{"formula": "non-crystalline InGaZnO4 formed by cooling at 270 kelvin per picosecond", "case": "In atom (bonded to 5 O; 2.90 Å from the defect) at interstitial H (charge +1; as a hydroxyl; nearest metals Zn at 2.3 Å, In at 2.5 Å, Zn at 2.8 Å, In at 2.9 Å and Zn at 3.1 Å)", "xc": "r2SCAN", "remark": "such values missed their lab check, which had only other elements; a learned potential made the glass", "quadrupole coupling C_Q of ¹¹⁵In [MHz]": -221, "field-gradient asymmetry η": 0.30}